{"compound": "beta-gallium oxide", "space_group": "C2/m", "system": "Cl–Fe defect pair (Cl_O–Fe_Ga), in its lowest form at each charge", "method": "DFT-r2SCAN", "remark": "the supercell may bias an open shell's anisotropy; not checked against measurements", "rate of change of formation energy with (001) in-plane biaxial tensile strain at charge 0 [meV/%]": -180, "strain coefficient of the formation energy for uniaxial stress along [100], tension positive, charge state q = 0 [meV/%]": -29}
{"compound": "reaction in which HF2⁻ cleaves the Mo–N bond of MoO2(OH)-NHMoO2OH, a model fragment of an oxidised molybdenum nitride surface, in an aqueous medium", "system": "3 further explicit waters, etchant at 1 mol/L, a path on which the metal first binds the new group", "method": "r2SCAN-D4/SMD//B3LYP-D4", "remark": "this method missed its lab check; another path, with a much lower barrier, may be taken instead; the metal has fewer neighbors than in many solids, so may react far more easily than its film; the metal may hold too few waters; ωB97M-V's barriers on metals are below measured ones; forms with a further bridge, which can be much lower, were left out", "Gibbs free energy barrier at 25 °C (largest rise from the reactants or any preceding minimum) [kJ mol⁻¹]": 23.7, "log10 of the pseudo-first-order Eyring rate constant per bond in s⁻¹ at 25 °C and 1 mol/L etchant": 8.6}
{"compound": "Bi solute atom at the [1-10]-axis Σ11 symmetric tilt CSL boundary on the (332) plane of fcc Cu", "system": "one solute atom per 1.20 nm²", "method": "DFT-r2SCAN", "remark": "only its sign was checked against measurements", "Rice-Wang change in work of separation per solute atom, solute left in its as-cleaved position (negative if embrittling) [eV]": -1.53, "W_sep(segregated) − W_sep(clean), as-cleaved solute position [J/m²]": -0.20}
{"compound": "Zn-substituted rocksalt MgO (2 Zn_Mg per 16-f.u. cell)", "system": "one quasi-random cell, stress-free, space group Fmmm", "method": "DFT-PBEsol", "remark": "not checked against measurements", "frequency of the lowest optical mode at Γ in the 32-atom cell without LO-TO splitting [1/cm]": 156, "highest long-wavelength optical phonon frequency (32-atom cell, no longitudinal-transverse splitting) [1/cm]": 573}
{"compound": "aqueous ligand exchange [Mn(H2O)6]³⁺ + C2H6O7P2²⁻ → [Mn(C2H6O7P2)(H2O)4]⁺ + 2 H2O", "system": "ligand, in any protonation state: 1-hydroxyethane-1,1-diphosphonate", "method": "PBE0-D3(BJ)/SMD//B3LYP-D4 with no outer waters", "remark": "the same calculation in ωB97M-V/SMD missed its lab check; the method's mean absolute error on like measurements is 10.0 log units", "log stability constant (log₁₀ K) at 25 °C": 31.5}
{"compound": "α-cristobalite SiO2(101) with 4.9 single silanols per nm²", "system": "band of the Si-O stretch of O bonded to Si and Y (the lower in wavenumber of 2 such; one mode per cell) at the reacting site before the step Y-O-H* + HfCl4 → Y-O-HfCl3* + HCl (earlier: YCp3 binds at O-H and loses Cp as CpH, then H2O replaces the grafted group's Cp with OH, releasing CpH (twice)), 1.6 nm² cell", "method": "r2SCAN+rVV10", "remark": "such values missed their lab check in r2SCAN+rVV10; one OH had gained or lost an atom beforehand, which the equation doesn't show; noisy force constants", "harmonic wavenumber [1/cm]": 1036, "vibrational wavenumber in the harmonic approximation with hydrogen exchanged for deuterium [1/cm]": 1025}
{"compound": "h-boron nitride", "system": "Be–C defect pair (Be_B–C_N), at the measured lattice, charge 0, spin 1, about C2v symmetry, nucleus: B with 3 N at 1.41 to 1.47 Å, 3.05 Å from the atom with the most spin, mean of 2 alike", "method": "DFT-HSE06", "remark": "the ground state is unsure; in a test radical the isotropic part was over 25% off the all-electron value", "¹¹B Fermi contact term A_iso [MHz]": -1.69, "¹¹B anisotropic hyperfine constant b (A∥ = a + 2b) [MHz]": 0.54}
{"compound": "gaseous SbCl2(OSiMe3)", "system": "name: dichloro(trimethylsiloxo)antimony", "method": "PBE0-D3(BJ)//ωB97X-D3(BJ)", "remark": "not checked against measurements", "IE_v [eV]": 9.75, "AIE [eV]": 9.06, "EA_adiab [eV]": 1.58, "vertical photodetachment energy of the anion [eV]": 3.20}
{"compound": "iridium (Ir)", "space_group": "Fm-3m", "system": "(4 3 0) face, unreconstructed, vicinal to (110)", "method": "RPBE on rescaled PBEsol geometries", "remark": "not checked against measurements", "surface formation energy [J/m²]": 2.70}
{"compound": "amorphous Ga-Zn oxide (Ga:Zn = 2:1)", "system": "O atom (bonded to 2 Ga and 1 Zn; 2.95 Å from the defect) at an O vacancy holding two H (charge +2; as one H on metal and a hydroxyl; the missing O was bonded to 2 Ga and 1 Zn; nearest metals Zn at 1.7 Å, Ga at 1.8 Å, Ga at 3.1 Å, Ga at 3.3 Å and Ga at 3.3 Å)", "method": "HSE06 on r2SCAN geometries", "remark": "such values missed their lab check; a learned potential made the glass; includes a lasting rearrangement of the glass", "C_Q(¹⁷O) [MHz]": 5.75}
{"compound": "copper dialuminide (CuAl2)", "space_group": "I4/mcm", "system": "W_Al-O_i pair, θ phase structure, 96-site supercell, 3.59 Å apart, sharing 1 host neighbour, O beside 4 Al", "method": "DFT-r2SCAN", "remark": "not checked against measurements; the interaction reaches far, so further shells and periodic images may matter", "pair binding energy (positive when binding is favorable) [eV]": 0.212}
{"compound": "O incorporated interstitially just under the mixed Si–Ti termination of Ti5Si3(0001)", "system": "the most weakly bound atom of an adsorbed layer of 4.2 O atoms/nm² (2 per cell), with the others left on the surface, most stable site 2.15 to 4.3 Å deep", "method": "RPBE on rescaled rev-vdW-DF2 geometries", "remark": "the same calculation in rev-vdW-DF2 missed its lab check on pure metals; run without spin, though it may be magnetic", "ΔE vs. O(ads) [eV]": -1.88}
{"compound": "Si dangling bond back-bonded to three O atoms near the interface of SiO2 on Si0.75Ge0.25(110) strained to Si", "system": "4.3 Å into the amorphous SiO2 from interface 2, total charge 0, reaction: Si-F + H2O → Si-OH + HF", "method": "RPBE", "remark": "one path at one site in one model; not checked against measurements", "energy of the initial state with respect to a lone neutral passivated site and a free H2O molecule [eV]": 0.96, "relative energy of the transition structure (zero: neutral passivated defect alone + gaseous H2O) [eV]": 2.18, "relative energy of the final state (zero = neutral passivated site alone + H2O gas) [eV]": 1.47}
{"compound": "SiH3CH3 on the Si-terminated (112) surface of tetragonal MoSi2 bearing 2.4 (CH3)3CN species per nm²", "system": "1.65 nm² cell", "method": "r2SCAN+rVV10//rev-vdW-DF2", "remark": "the same calculation in rev-vdW-DF2 missed its lab check on clean surfaces", "adsorption energy E_ads (negative = bound) [eV]": -0.29}
{"compound": "bare (110)-oriented molybdenum surface", "system": "N atom (in C4H12N2Ti; bonded to 2 C and Ti) of the adsorbed product of the step Ti(NMe2)3* → Ti(NMe2)2* + NMe2* (earlier: Ti(NMe2)4 dissociates at its bond to NMe2), coverage 0.89 per nm²", "method": "r2SCAN ΔSCF on r2SCAN+rVV10 geometries", "remark": "not checked against measurements; the product may have lower forms; the hole is probably overscreened in this small cell", "N 1s binding energy shift with respect to N bound to 2 C and one Ti in gas-phase TDMAT (work function of the adsorbate-free surface added) [eV]": -0.30, "final-state (screening) part of the N 1s shift (relative to N bonded to 2 C and Ti in gaseous Ti(NMe2)4, after adding the adsorbate-free surface's work function) [eV]": -1.89}
{"compound": "hydrogenated amorphous silicon (a-Si:H) containing 10% hydrogen (H12Si108 supercell)", "system": "reaction Si-H + CH3OH → Si-OCH3 + H2 of one molecule with one Si-H bond, at one 1.49 Å bond picked for a low product, with the attacked Si bonded to 1 H and 3 Si, and the leaving H to 1 Si", "method": "r2SCAN+rVV10", "remark": "not checked against measurements; a learned potential made the glass; some cells of the glass have a lower form", "pre-reaction complex (PRC) formation energy from the free gas molecule and the empty glass host [eV]": -0.19}
{"compound": "the aqueous cleavage of the Ge-Si bond of Ge(SiH3)(OH)2-SiH3 (a cluster model of SiGe) by water", "system": "6 further explicit waters, in pure water, direct path with no adduct", "method": "ωB97M-V/C-PCM//B3LYP-D4", "remark": "this method missed its lab check", "free energy of the pre-reaction complex with respect to the isolated reactants at 25 °C [kJ mol⁻¹]": 6.5, "ΔG(separated reactants → TS1) at 25 °C for Ge–Si cleavage with Ge–O formation and H transfer [kJ mol⁻¹]": 157.2, "Gibbs energy with respect to the infinitely separated reactants of the intermediate with the bond cleaved and a new group attached to the centre at 25 °C [kJ mol⁻¹]": 149.6, "Gibbs free energy of the product complex relative to the separated reactants at 25 °C [kJ mol⁻¹]": -18.5}
{"compound": "(111) surface of SrF2", "system": "reaction Sr* + 2 F* + 2 CH3OH(g) → Sr vacancy + Sr(OCH3)2(g) + 2 HF(g) at a top Sr atom (originally bonded to 7 F), 1.29 nm² cell", "method": "ωB97M-V//r2SCAN+rVV10", "remark": "r2SCAN+rVV10 missed its lab check on which materials etch", "overall reaction energy, normalised to the number of atoms removed [eV]": 8.28}
{"compound": "Hf-N bond breaking by aqueous H3PO4 etchant on surface-oxidized Hf nitride (surface cluster model HfF3-NHHf(OH)3)", "system": "3 further explicit waters, etchant at 1 mol/L, a path on which the metal first binds the new group", "method": "r2SCAN-D4/SMD//B3LYP-D4", "remark": "this method missed its lab check; the change with temperature is unreliable; the metal has fewer neighbors than in many solids, so may react far more easily than its film; the metal may hold too few waters; ωB97M-V's barriers on metals are below measured ones; forms with a further bridge, which can be much lower, were left out", "log10 of the pseudo-first-order Eyring rate constant per bond in s⁻¹ at 80 °C and 1 mol/L etchant": 3.9, "log10 of the pseudo-first-order Eyring rate constant per bond in s⁻¹ at 160 °C and 1 mol/L etchant": 5.6}
{"compound": "an O vacancy with added H near the interface of monoclinic HfO2(001) on amorphous SiO2", "system": "5.9 Å into the monoclinic HfO2 from interface 1", "method": "TASK", "remark": "one site in one model; a metastable level in HSE06; includes a wider rearrangement of the stack; its depth differs with its charge; the same calculation in HSE06 missed its lab check", "E(0/-1) − E_v, m-HfO2 [eV]": 4.70}
{"compound": "amorphous In-Ga-Zn oxide (In:Ga:Zn = 5:1:6)", "system": "H on metal at an O vacancy holding one H (charge +1)", "method": "DFT-r2SCAN", "remark": "such values missed their lab check, which had only other elements; a learned potential made the glass; some sites include a lasting rearrangement of the glass", "²H quadrupole coupling constant magnitude C_Q averaged over the 6 sites where the ²H bonds to 1 In and 1 Zn [MHz]": 0.047}
{"compound": "monoclinic ZrO2", "space_group": "P21/c", "system": "N on O's site next to Nb on Zr's site, charge -1, spin 1/2, on the O site with 4 Zr at a mean 2.21 Å, about C1 symmetry", "method": "r2SCAN on HSE06 geometries", "combined contribution of all nitrogen atoms to the net spin magnetisation [electrons]": 0.01, "combined contribution of all niobium atoms to the net spin magnetisation [electrons]": 0.73, "combined contribution of all oxygen atoms to the net spin magnetisation [electrons]": 0.17, "combined contribution of all zirconium atoms to the net spin magnetisation [electrons]": 0.10}
{"compound": "MeOH adsorbed on GaN(0001), with three Cl for every four top Ga atoms", "system": "coverage 0.95 per nm², intact", "method": "RPBE-D3//r2SCAN+rVV10", "remark": "not checked against measurements; the slab has an unscreened polarization field; at best metastable, as a reacted form is lower in r2SCAN+rVV10", "adsorption energy (negative if bound) [eV]": -0.26}
{"compound": "reaction NiCp(NO)* → Ni(Cp)* + NO* on Al/Ni-terminated NiAl(110) precovered with 4.3 C2H5 per nm²", "system": "0.94 nm² cell", "method": "RPBE//rev-vdW-DF2", "remark": "the layer rearranges into a higher form than its reference, and a lower one may exist; the barrier may be too high, as the path starts above the reactants' lowest state; the reactant is unbound in this method, so this means little", "energy barrier for the surface reaction from the adsorbed initial state [eV]": 0.80}